First-principles data

Within r2SCAN+rVV10, the etch step (*O)Si(CH3)3 + H2O(g) → *OH + Si(CH3)3(OH)(g) (H2O breaking the last Si-O back bond) on α-cristobalite SiO2(101) surface with 2.4 trimethylsiloxy groups/nm² and 2.4 OH/nm² (simulation cell with a 1.63 nm² cross-section parallel to the surface) is found to have a Bader charge of the reacting Si atom at the transition state of 3.02 e and a Bader charge of the reacting H atom at the transition state of 0.64 e.